Relaxed structures from a DFT study of an O vacancy near the interface of orthorhombic Hf0.5Zr0.5O2(100) on amorphous Al2O3

They can include metastable forms and reference structures, such as a clean host or a free molecule. Learned potentials proposed many of the starting structures, and made any amorphous part.

A periodic cell (Al54Hf25O180Zr25), relaxed in HSE06:
284
Lattice="11.3069 0 0 0.0483 11.343 0 0 0 24.4208" pbc="T T T"
O 6.202 1.595 0.105
O 7.111 3.961 0.06
O 3.614 8.175 0.123
O 7.54 8.662 0.105
O 4.479 10.776 0.1
O 1.379 3.398 0.163
O 4.699 4.488 0.238
O 8.629 6.098 0.173
O 10.071 10.071 0.391
O 8.976 2.182 0.492
O 11.134 6.457 0.52
O 1.807 10.989 0.532
Zr 6.401 11.114 0.961
Zr 1.906 1.647 1.129
Zr 4.146 6.38 1.058
Zr 8.869 4.244 1.153
Zr 11.099 8.313 1.233
Hf 1.073 5.064 1.42
Hf 9.865 0.617 1.549
Hf 5.531 3.036 1.475
Hf 7.557 7.206 1.507
Hf 3.245 9.729 1.465
O 3.765 1.821 1.81
O 8.149 10.965 1.967
O 10.649 4.045 2.087
O 1.533 8.614 2.082
O 5.929 6.18 2.239
O 9.447 7.92 2.422
O 0.411 1.144 2.481
O 2.793 5.646 2.525
O 5.076 10.217 2.476
O 7.305 3.407 2.565
O 6.037 1.219 2.723
O 3.855 7.999 2.736
O 1.627 3.401 2.786
O 8.367 5.665 2.8
O 10.549 10.283 2.865
O 0.383 6.421 3.096
O 7.098 8.55 3.099
O 9.403 1.769 3.217
O 4.878 3.956 3.219
O 2.642 10.931 3.151
Zr 8.791 9.653 3.712
Zr 4.322 0.627 3.76
Zr 11.158 2.884 3.786
Zr 2.117 7.428 3.789
Zr 6.591 5.125 3.865
Hf 7.559 1.835 4.073
Hf 3.07 4.092 4.119
Hf 9.89 6.366 4.079
Hf 5.33 8.645 4.09
Hf 0.799 10.88 4.08
O 3.186 2.036 4.637
O 7.727 11.116 4.633
O 10.029 4.343 4.67
O 5.463 6.62 4.706
O 0.984 8.88 4.663
O 0.229 1.249 5.122
O 2.425 5.831 5.126
O 9.226 8.1 5.087
O 4.673 10.383 5.136
O 6.953 3.527 5.182
O 5.817 1.291 5.387
O 1.313 3.553 5.405
O 8.107 5.827 5.383
O 3.567 8.124 5.384
O 10.364 10.37 5.428
O 8.886 2.035 5.813
O 4.365 4.309 5.837
O 11.153 6.592 5.806
O 6.64 8.867 5.795
Zr 1.975 1.774 6.404
Zr 8.761 4.083 6.41
Zr 4.239 6.371 6.41
Zr 11.027 8.651 6.405
Zr 6.521 10.899 6.4
Hf 9.997 0.613 6.725
Hf 5.505 2.88 6.746
Hf 0.972 5.148 6.725
Hf 7.778 7.426 6.711
Hf 3.261 9.725 6.722
O 3.806 1.725 7.301
O 10.587 4.008 7.312
O 6.088 6.28 7.259
O 1.551 8.624 7.3
O 8.323 10.844 7.319
O 0.466 1.119 7.723
O 2.742 5.681 7.706
O 7.275 3.42 7.755
O 9.537 7.966 7.758
O 5.05 10.215 7.79
O 6.157 1.159 8.048
O 8.459 5.684 7.988
O 3.905 7.972 8.004
O 10.648 10.213 8.035
O 1.614 3.415 8.077
O 0.397 6.319 8.445
O 7.181 8.537 8.444
O 2.692 10.851 8.446
O 9.422 1.783 8.476
O 4.915 3.994 8.488
Zr 4.404 0.592 9.043
Zr 6.641 5.166 9.011
Zr 2.138 7.393 9.005
Zr 11.123 2.875 9.051
Zr 8.855 9.718 9.084
Hf 9.901 6.4 9.35
Hf 0.839 10.824 9.287
Hf 7.627 1.857 9.419
Hf 3.115 4.013 9.372
Hf 5.398 8.581 9.401
O 5.396 6.544 9.83
O 3.22 1.977 9.945
O 0.962 8.824 9.92
O 10.099 4.38 10.003
O 7.739 11.181 9.984
O 2.47 5.745 10.24
O 0.222 1.2 10.29
O 7.054 3.599 10.337
O 9.319 8.125 10.413
O 8.085 5.894 10.545
O 4.761 10.34 10.5
O 10.329 10.442 10.631
O 5.758 1.356 10.722
O 1.331 3.487 10.733
O 3.546 8.069 10.666
O 6.803 8.908 11.001
O 8.916 2.035 11.161
O 4.382 4.245 11.233
O 11.142 6.626 11.174
O 2.138 10.934 11.175
Zr 1.886 1.565 11.527
Zr 4.114 6.286 11.639
Zr 11.077 8.765 11.646
Zr 8.636 4.169 11.653
Zr 6.527 10.867 11.7
Hf 0.808 5.064 11.892
Hf 7.887 7.426 11.96
Hf 3.401 9.546 12.115
Hf 10.018 0.619 12.176
Hf 5.33 2.734 12.23
O 5.913 6.855 12.338
O 10.46 4.137 12.659
O 2.363 5.937 12.732
O 8.45 10.692 12.713
O 3.417 1.986 12.768
O 1.517 8.546 12.789
O 0.394 1.653 12.923
O 7.108 3.384 12.96
O 8.321 5.716 13.096
O 9.688 8.097 13.124
O 11.133 10.363 13.109
O 6.109 0.913 13.215
O 5.213 9.797 13.179
O 3.824 7.713 13.434
O 7.399 8.264 13.829
O 9.436 1.981 13.904
Al 10.973 2.991 13.944
O 1.371 3.883 13.915
Al 5.637 7.811 13.89
O 2.879 10.446 13.902
Al 2.118 7.17 14.049
O 4.413 3.807 14.144
Al 8.682 9.515 14.081
Al 2.891 2.91 14.195
Al 1.209 9.92 14.197
Al 7.925 2.732 14.36
O 0.318 6.383 14.467
Al 7.688 5.75 14.744
Al 10.184 7.365 14.736
Al 6.406 0.33 14.843
O 5.935 6.089 14.79
Al 4.22 9.949 15.011
Al 4.478 5.184 15.204
O 1.591 8.432 15.29
O 7.787 10.553 15.269
O 8.098 4.147 15.409
Al 0.968 4.975 15.404
O 2.761 5.825 15.356
O 10.043 9.061 15.399
O 7.01 1.811 15.494
O 5.284 8.532 15.492
O 2.345 2.103 15.555
O 10.808 3.881 15.586
O 0.783 10.977 15.641
O 8.927 6.609 15.731
O 5.072 11.32 15.81
Al 1.665 0.901 16.513
O 3.248 9.932 16.531
Al 11.022 9.966 16.59
Al 9.371 3.997 16.653
O 4.448 4.905 16.956
Al 6.128 8.153 17
Al 2.213 8.641 16.953
Al 8.217 10.308 16.965
Al 7.335 1.993 17.19
O 1.167 5.237 17.224
O 9.086 2.334 17.268
O 7.863 8.633 17.332
O 6.654 6.466 17.43
O 9.821 10.907 17.445
Al 2.921 5.665 17.484
Al 4.346 11 17.498
Al 8.56 6.883 17.674
O 7.314 0.302 17.765
O 0.478 1.385 17.755
O 3.087 7.384 17.78
O 0.718 9.166 17.813
O 2.791 0.629 17.859
O 6.452 3.233 17.883
Al 5.943 4.866 17.912
O 5.35 9.418 17.935
O 8.988 5.082 17.988
Al 10.118 1.21 18.191
O 10.329 7.152 18.266
Al 0.212 5.851 18.6
O 5.061 0.304 19.004
Al 1.643 1.076 19.18
O 3.1 5.341 19.305
Al 0.043 8.336 19.313
Al 6.886 0.105 19.477
O 1.21 6.996 19.495
Al 4.993 9.214 19.618
O 5.858 4.94 19.678
O 7.979 6.805 19.729
O 10.174 2.093 19.767
O 1.663 2.832 19.756
O 10.844 4.721 19.771
Al 3.051 7.241 19.768
O 3.218 9.196 19.848
O 4.987 7.475 19.876
Al 9.035 5.135 19.96
O 0.524 11.181 19.99
O 8.741 0.156 20.065
O 9.832 8.899 20.147
O 4.437 2.835 20.34
O 8.114 3.695 20.321
Al 3.037 3.878 20.25
Al 4.44 1.078 20.449
O 6.789 1.634 20.367
Al 0.064 3.184 20.407
Al 6.305 6.459 20.352
O 6.394 10.02 20.369
O 2.761 0.536 20.512
Al 6.265 3.382 20.485
Al 8.58 1.963 20.645
Al 10.236 10.591 20.671
Al 2.053 10.235 20.756
O 0.824 8.935 20.981
Al 8.905 7.695 21.152
O 9.321 5.989 21.57
O 3.034 7.168 21.816
O 2.494 4.292 21.941
O 4.992 0.3 21.976
O 7.739 8.71 22.04
O 0.193 2.751 22.119
O 6.418 6.256 22.089
Al 6.31 10.297 22.122
O 6.222 3.525 22.296
O 8.721 2.063 22.414
Al 0.265 8.113 22.419
O 2.78 10.092 22.427
O 10.287 10.557 22.423
O 0.464 6.355 22.455
O 5.294 8.889 22.571
Al 2.122 5.9 22.655
Al 3.591 8.549 22.813
Al 1.769 2.975 22.913
O 9.861 7.981 22.905
Al 3.63 0.138 23.114
Al 6.593 7.779 23.12
Al 10.057 5.997 23.299
O 2.712 1.597 23.392
Al 7.28 2.5 23.403
Al 10.172 2.466 23.425
Al 6.053 4.983 23.42
Al 8.837 9.575 23.416
O 7.412 10.858 23.412
O 10.036 4.221 23.787
O 0.804 8.936 23.844
Al 0.234 10.673 23.83
O 11.13 1.091 24.233
O 5.918 6.682 24.342
O 2.425 5.827 24.382

A periodic cell (Al108Hf50O361Zr50, charge +2), relaxed in HSE06:
569
Lattice="11.3553 11.343 0 -11.2586 11.343 0 0 0 24.4208" pbc="T T T"
O -4.15 15.306 0.05
O 7.158 15.298 0.033
O -7.699 8.167 0.114
O -3.784 8.661 0.095
O 7.529 8.677 0.119
O -6.848 10.779 0.088
O 4.478 10.789 0.135
O -5.06 12.941 0.083
O 6.252 12.943 0.093
O 1.377 3.394 0.168
O -2.68 6.09 0.162
O 3.59 8.19 0.164
O 1.421 14.728 0.172
O -6.559 15.837 0.233
O 4.744 15.828 0.226
O -2.642 17.45 0.168
O -1.249 10.064 0.379
O 10.071 10.069 0.398
O -0.163 6.463 0.521
O -9.512 10.982 0.527
O 1.811 10.992 0.536
O -2.291 13.53 0.484
O 9.07 13.537 0.53
O -0.137 17.778 0.53
Zr -4.921 11.103 0.909
Zr 6.419 11.117 0.944
Zr 4.179 17.714 1.045
Zr -2.435 4.237 1.142
Zr 4.144 6.371 1.055
Zr -9.347 12.975 1.121
Zr 1.965 12.984 1.132
Zr -2.388 15.597 1.135
Zr -0.165 19.645 1.218
Zr -0.215 8.304 1.253
Hf 1.078 5.064 1.4
Hf 1.112 16.392 1.421
Hf -3.774 7.185 1.474
Hf -8.076 9.723 1.452
Hf 3.241 9.752 1.5
Hf -1.441 11.957 1.486
Hf -5.715 14.381 1.456
Hf 5.597 14.394 1.462
Hf -3.712 18.557 1.507
Hf 9.93 11.956 1.554
O -7.483 13.175 1.802
O 3.828 13.181 1.838
O -3.192 10.952 1.948
O 8.155 10.966 1.976
O -0.664 4.121 2.123
O -0.613 15.347 2.094
O 1.571 19.944 2.07
O -5.396 6.15 2.224
O 5.923 6.185 2.239
O 1.47 8.773 2.204
O -1.898 7.911 2.389
O 0.409 12.461 2.417
O -1.816 19.271 2.43
O 0.418 1.155 2.492
O 2.778 5.666 2.52
O -6.236 10.212 2.459
O 5.068 10.236 2.533
O 2.835 16.963 2.522
O -3.936 14.743 2.554
O 7.356 14.761 2.56
O -7.468 7.992 2.734
O -5.21 12.567 2.708
O 6.112 12.573 2.701
O 1.619 3.412 2.782
O -2.953 5.669 2.799
O 3.816 8.026 2.781
O -0.834 10.239 2.821
O 1.666 14.702 2.81
O -2.888 17.01 2.79
O -0.705 21.643 2.882
O 0.378 6.551 3.076
O -4.245 8.527 3.077
O 7.083 8.553 3.112
O -8.662 10.947 3.114
O 0.424 17.75 3.099
O 2.641 11.035 3.165
O -1.843 13.069 3.215
O 9.454 13.132 3.221
O -6.367 15.303 3.203
O 4.93 15.278 3.233
Zr -2.604 9.626 3.676
Zr 8.79 9.665 3.699
Zr -6.915 11.971 3.713
Zr 4.4 12.025 3.73
Zr -0.156 2.9 3.784
Zr 2.114 7.448 3.832
Zr -0.127 14.196 3.776
Zr 2.142 18.777 3.785
Zr -4.718 5.135 3.861
Hf 0.716 10.832 3.892
Zr -4.652 16.461 3.854
Hf 3.078 4.07 4.09
Hf -1.428 6.373 4.052
Hf -6.01 8.649 4.083
Hf 5.322 8.657 4.113
Hf -10.502 10.909 4.101
Hf -3.693 13.178 4.058
Hf 7.615 13.191 4.071
Hf 3.122 15.439 4.107
Hf -1.381 17.726 4.072
O -3.555 11.125 4.634
O 7.714 11.114 4.643
O -8.057 13.362 4.625
O -1.241 4.378 4.697
O -5.851 6.622 4.704
O 5.51 6.614 4.703
O 3.242 13.367 4.716
O -1.214 15.69 4.654
O 1.006 20.219 4.655
O 1.238 9.077 4.827
O 0.163 1.296 5.131
O 2.44 5.803 5.099
O -2.043 8.113 5.066
O -6.601 10.396 5.119
O 0.554 12.487 5.095
O 2.475 17.186 5.121
O -2.058 19.465 5.097
O 4.528 10.414 5.215
O -4.27 14.86 5.181
O 6.996 14.886 5.181
O 1.341 3.545 5.413
O -3.185 5.841 5.38
O 3.627 8.029 5.425
O -7.74 8.133 5.386
O -0.868 10.383 5.41
O 10.384 10.389 5.449
O -5.414 12.634 5.381
O 5.867 12.638 5.377
O 1.341 14.951 5.417
O -3.13 17.173 5.38
O -0.067 6.658 5.756
O -4.635 8.872 5.764
O 6.588 8.888 5.823
O -9.201 11.102 5.831
O -2.257 13.392 5.767
O 8.909 13.391 5.822
O -6.869 15.617 5.813
O 4.387 15.652 5.847
O -0.126 17.957 5.802
Zr -2.545 4.091 6.419
Zr 4.284 6.269 6.402
Zr -0.269 8.653 6.412
Zr -4.787 10.892 6.391
Zr 6.528 10.918 6.409
Zr -9.286 13.133 6.41
Zr -2.472 15.436 6.4
Zr 4.286 17.72 6.413
Zr -0.244 20.006 6.41
Zr 2.008 13.349 6.483
Hf 0.981 5.153 6.709
Hf -3.525 7.43 6.71
Hf -8.042 9.708 6.747
Hf -1.264 11.934 6.727
Hf 10.045 11.98 6.73
Hf 5.556 14.237 6.74
Hf 1.007 16.565 6.732
Hf -3.476 18.776 6.712
Hf -5.726 14.199 6.753
Hf 3.398 9.499 6.85
O -0.711 4.021 7.31
O -5.212 6.288 7.253
O 6.114 6.26 7.254
O -2.964 10.847 7.311
O 8.313 10.855 7.325
O -7.454 13.077 7.311
O 3.841 13.104 7.307
O -0.649 15.363 7.312
O 1.588 19.955 7.308
O 1.569 8.61 7.355
O 0.472 1.131 7.732
O 2.739 5.683 7.69
O -1.753 7.967 7.745
O 0.536 12.478 7.665
O -3.954 14.747 7.745
O 2.786 17.045 7.708
O -6.242 10.213 7.79
O 7.321 14.767 7.755
O -1.715 19.315 7.763
O 5.101 10.174 7.869
O -2.843 5.688 7.987
O 3.94 7.938 8.034
O -7.396 7.975 8.007
O -0.633 10.211 8.029
O -5.095 12.498 8.045
O 6.183 12.51 8.043
O -2.783 17.031 7.983
O -0.608 21.572 8.042
O 1.631 3.404 8.059
O 1.682 14.772 8.054
O 2.663 10.896 8.247
O 0.395 6.306 8.438
O -4.115 8.542 8.437
O 7.205 8.508 8.46
O -8.599 10.828 8.499
O -1.822 13.116 8.469
O 9.47 13.14 8.48
O -6.33 15.349 8.468
O 4.968 15.354 8.481
O 0.443 17.67 8.455
Zr -4.659 5.17 9.013
Zr 2.12 7.348 9.044
Zr 4.457 11.936 9.042
Zr -4.592 16.501 9.013
Zr 2.192 18.748 9.02
Zr -0.172 2.876 9.054
Zr -2.443 9.715 9.094
Zr 8.867 9.724 9.097
Zr -6.849 11.923 9.056
Zr -0.154 14.226 9.057
Hf -10.463 10.825 9.307
Hf 0.869 10.81 9.28
Hf 3.136 3.981 9.374
Hf -1.404 6.387 9.359
Hf -5.898 8.579 9.407
Hf -3.621 13.19 9.423
Hf 7.678 13.2 9.429
Hf 3.189 15.367 9.395
Hf -1.36 17.753 9.363
Hf 5.454 8.568 9.464
O -5.907 6.544 9.828
O 5.42 6.528 9.837
O 0.984 8.825 9.928
O 3.268 13.319 9.926
O 1.003 20.167 9.931
O -1.208 4.376 10.006
O -3.558 11.173 9.983
O 7.728 11.178 9.982
O -8.032 13.309 9.957
O -1.16 15.721 9.998
O 2.492 5.713 10.236
O 0.301 12.539 10.238
O 2.52 17.092 10.243
O 0.22 1.204 10.296
O -4.184 14.937 10.325
O 7.101 14.945 10.336
O -1.976 8.12 10.409
O -1.94 19.473 10.424
O -3.216 5.894 10.547
O -6.538 10.336 10.504
O 4.755 10.339 10.508
O -0.963 10.443 10.624
O 10.324 10.445 10.641
O -3.161 17.235 10.55
O 1.331 3.482 10.729
O 3.559 8.048 10.67
O -7.757 8.07 10.665
O -5.489 12.695 10.726
O 5.797 12.701 10.723
O 1.379 14.831 10.719
O -4.489 8.905 10.993
O 6.816 8.911 11.019
O 2.169 10.934 11.106
O -2.32 13.371 11.148
O -0.137 6.623 11.161
O -9.178 10.933 11.195
O 8.95 13.369 11.165
O -6.86 15.569 11.228
O 4.425 15.586 11.223
O -0.121 17.965 11.181
Zr -9.381 12.904 11.544
Zr 1.93 12.905 11.513
Zr 4.128 6.267 11.647
Zr 4.161 17.635 11.646
Zr -2.676 4.165 11.662
Zr -0.226 8.763 11.652
Zr -4.783 10.859 11.708
Zr 6.522 10.878 11.716
Zr -2.622 15.506 11.66
Zr -0.182 20.11 11.661
Hf 0.808 5.05 11.904
Hf 0.857 16.404 11.897
Hf -3.417 7.422 11.966
Hf -3.357 18.76 11.982
Hf -7.909 9.543 12.125
Hf 3.406 9.533 12.118
Hf -1.253 11.95 12.193
Hf 10.057 11.961 12.194
Hf 5.373 14.079 12.244
O -5.393 6.859 12.334
O 5.92 6.856 12.34
Hf -5.934 14.061 12.252
O -0.853 4.132 12.661
O 2.37 5.931 12.724
O -2.854 10.682 12.721
O 8.443 10.693 12.724
O -0.8 15.472 12.654
O 2.413 17.277 12.732
O 1.523 8.543 12.781
O -7.846 13.322 12.78
O 3.457 13.326 12.755
O 1.565 19.887 12.792
O 0.386 1.651 12.934
O 0.437 12.993 12.901
O -4.144 14.712 12.956
O 7.153 14.726 12.964
O -2.99 5.712 13.098
O -1.615 8.091 13.121
O -0.159 10.362 13.1
O -2.941 17.05 13.103
O -1.57 19.437 13.134
O -0.129 21.705 13.117
O -6.09 9.787 13.168
O 5.215 9.796 13.171
O -5.152 12.245 13.222
O 6.15 12.262 13.225
O -7.485 7.709 13.431
O 3.829 7.709 13.43
O -3.907 8.255 13.834
O 7.399 8.26 13.84
O -1.88 1.983 13.908
O 1.367 3.883 13.908
Al -5.672 7.81 13.89
Al 5.638 7.807 13.896
O -8.426 10.442 13.909
O 2.879 10.448 13.891
O -1.822 13.315 13.902
Al -0.285 14.328 13.942
O 1.415 15.221 13.906
Al -0.34 2.991 13.954
Al 2.123 7.162 14.049
Al -2.631 9.507 14.096
Al 8.677 9.516 14.097
O -6.843 15.147 14.14
O 4.458 15.143 14.13
Al 2.163 18.508 14.055
Al 2.887 2.913 14.202
Al 1.213 9.916 14.203
Al 2.932 14.246 14.188
Al 1.256 21.263 14.208
Al -3.331 14.072 14.367
Al 7.966 14.079 14.372
O 0.322 6.378 14.457
O 0.366 17.722 14.464
Al -3.622 5.756 14.749
Al -1.116 7.362 14.738
Al -1.068 18.711 14.749
O -5.378 6.086 14.782
O 5.933 6.087 14.789
Al -3.571 17.095 14.754
Al -4.856 11.672 14.856
Al 6.451 11.68 14.858
Al -7.093 9.945 15.025
Al 4.214 9.952 15.017
Al 4.478 5.181 15.207
Al 4.524 16.52 15.199
O 2.761 5.82 15.348
O 1.597 8.428 15.285
O -3.525 10.55 15.276
O 7.782 10.56 15.279
O 1.635 19.772 15.293
O -3.216 4.153 15.416
Al 0.97 4.975 15.407
O -1.261 9.062 15.392
O -3.161 15.49 15.411
Al 1.014 16.313 15.404
O 2.807 17.16 15.351
O -1.218 20.409 15.405
O -6.026 8.531 15.489
O 5.278 8.534 15.491
O -4.253 13.156 15.498
O 7.045 13.164 15.507
O 2.386 13.437 15.545
O -0.501 3.884 15.587
O -10.526 10.981 15.647
O 0.781 10.974 15.64
O -8.925 13.462 15.564
O -0.452 15.218 15.581
O -2.375 6.609 15.731
O -2.329 17.952 15.735
O -6.244 11.321 15.812
O 5.065 11.322 15.813
O -8.067 9.93 16.538
O 3.238 9.938 16.531
Al 1.716 12.24 16.516
Al -9.598 12.252 16.518
Al -0.289 9.967 16.593
Al -0.241 21.316 16.599
Al -1.938 4.003 16.655
Al -1.887 15.343 16.654
O 4.495 16.237 16.949
O 4.445 4.902 16.957
Al -5.181 8.152 17
Al 6.124 8.154 17.001
Al 2.21 8.639 16.953
Al -3.095 10.309 16.974
Al 8.211 10.312 16.976
Al 2.255 19.98 16.959
O 1.168 5.239 17.225
Al -3.927 13.34 17.195
Al 7.376 13.339 17.204
O 1.211 16.577 17.222
O -2.228 2.339 17.267
O -3.445 8.632 17.332
O 7.859 8.636 17.334
O -2.174 13.679 17.265
O -4.656 6.463 17.419
O -1.489 10.908 17.446
O -4.608 17.809 17.424
Al 2.922 5.663 17.492
O 9.816 10.914 17.453
Al -6.969 11 17.5
Al 4.341 10.998 17.503
Al 2.968 17 17.483
Al -2.749 6.883 17.68
Al -2.703 18.228 17.678
O 0.474 1.393 17.758
O 3.086 7.384 17.78
O 0.714 9.162 17.811
O -3.948 11.649 17.766
O 7.356 11.648 17.777
O 0.528 12.724 17.754
O 3.132 18.72 17.776
O 0.76 20.509 17.817
O -5.96 9.419 17.929
O 5.343 9.418 17.932
O -8.474 11.974 17.862
O 2.842 11.977 17.864
O -4.809 14.576 17.897
O 6.491 14.566 17.922
Al -5.317 16.211 17.912
Al 5.988 16.208 17.907
O -2.332 5.08 17.99
O -2.278 16.426 17.988
Al -1.192 1.219 18.188
Al -1.139 12.557 18.183
O -0.978 7.145 18.269
O -0.934 18.493 18.268
Al 0.215 5.849 18.605
Al 0.258 17.192 18.599
O -6.203 11.645 19.003
O 5.101 11.626 19.021
Al -9.621 12.42 19.184
Al 1.69 12.416 19.184
O 3.097 5.343 19.31
Al 0.043 8.334 19.314
O 3.143 16.68 19.302
Al 0.085 19.676 19.314
O 1.211 6.996 19.501
Al -4.378 11.447 19.476
Al 6.932 11.44 19.49
O 1.254 18.337 19.494
Al -6.323 9.214 19.61
Al 4.983 9.224 19.617
O -3.333 6.806 19.721
O -5.407 16.291 19.676
O 5.897 16.292 19.67
O -3.288 18.153 19.727
O -1.144 2.084 19.772
O 1.657 2.831 19.761
O -0.469 4.714 19.766
Al 3.05 7.247 19.769
O -8.098 9.195 19.842
O -1.089 13.429 19.764
O 1.706 14.173 19.754
O -0.421 16.063 19.769
Al 3.095 18.579 19.762
O -6.328 7.477 19.872
O 4.979 7.484 19.881
O 3.208 9.2 19.851
Al -2.278 5.126 19.952
O -10.787 11.181 19.993
O 0.522 11.176 19.991
Al -2.229 16.477 19.955
O -1.476 8.896 20.141
O -2.529 11.494 20.073
O 8.775 11.492 20.088
Al 3.032 3.876 20.25
Al 3.08 15.217 20.246
O -1.433 20.241 20.15
O -3.201 3.687 20.318
Al -5.007 6.463 20.343
O -6.826 14.179 20.332
O 4.477 14.172 20.322
O -3.149 15.037 20.315
Al 0.055 3.178 20.407
Al 6.296 6.466 20.351
O -4.917 10.014 20.359
O 6.389 10.011 20.38
Al -6.823 12.424 20.443
O -4.477 12.977 20.367
O 6.825 12.969 20.383
Al 0.107 14.524 20.401
Al 6.302 14.722 20.444
O -8.501 11.879 20.517
O 2.802 11.88 20.527
Al 4.483 12.418 20.459
Al -4.999 14.727 20.465
Al -2.685 13.303 20.636
Al -9.263 10.233 20.749
Al -1.077 10.587 20.665
Al 10.231 10.59 20.673
Al 8.619 13.3 20.653
Al 2.046 10.235 20.765
O 0.823 8.931 20.993
O 0.865 20.276 20.979
Al -2.405 7.689 21.14
Al -2.366 19.039 21.146
O -1.992 5.982 21.561
O -1.946 17.335 21.566
O 3.035 7.175 21.833
O 3.076 18.505 21.815
O 2.489 4.287 21.942
O 2.541 15.628 21.943
O -3.57 8.708 22.032
O -6.269 11.643 21.97
O 5.035 11.643 21.993
O 0.181 2.747 22.121
O -4.894 6.26 22.081
O 7.737 8.715 22.052
Al -5.002 10.294 22.105
Al 6.304 10.296 22.127
O 0.241 14.098 22.116
O -4.845 17.611 22.09
O -5.047 14.882 22.282
O 6.236 14.881 22.266
Al 0.263 8.109 22.428
O -8.539 10.087 22.423
O 2.771 10.093 22.446
O -1.025 10.537 22.417
O 10.281 10.55 22.427
O -2.546 13.409 22.407
O 8.751 13.411 22.429
Al 0.307 19.453 22.413
O 0.461 6.35 22.456
O 0.504 17.695 22.457
Al 2.12 5.897 22.646
O -6.021 8.892 22.564
O 5.284 8.899 22.602
Al 2.163 17.237 22.65
Al -7.724 8.545 22.803
Al 3.58 8.55 22.84
Al 1.759 2.971 22.911
O -1.451 7.969 22.902
Al 1.816 14.313 22.916
O -1.401 19.319 22.918
Al -4.725 7.78 23.105
Al 6.587 7.786 23.124
Al -7.639 11.48 23.092
Al 3.676 11.477 23.131
Al -1.253 5.994 23.284
Al 7.274 13.854 23.348
Al -1.209 17.343 23.288
Al -1.142 2.463 23.433
Al -2.473 9.559 23.399
Al 8.839 9.574 23.416
O -3.901 10.854 23.401
O 7.408 10.863 23.419
O -8.556 12.937 23.394
O 2.765 12.942 23.416
Al -1.089 13.81 23.406
Al -3.995 13.853 23.373
Al -5.208 16.335 23.408
Al 6.091 16.331 23.4
O -1.259 4.222 23.793
Al 0.226 10.662 23.82
O -1.228 15.565 23.783
O 0.849 20.27 23.843
Al 0.28 22.01 23.825
O 0.798 8.923 23.869
O -0.173 1.083 24.232
O -0.146 12.419 24.201
O -5.396 6.681 24.334
O 5.91 6.691 24.345
O 2.428 5.827 24.374
O 2.457 17.159 24.383
